DFT results

compound	space group	method	formation energy [eV per atom]
AuCuSn2	P-3m1	PW91	-0.12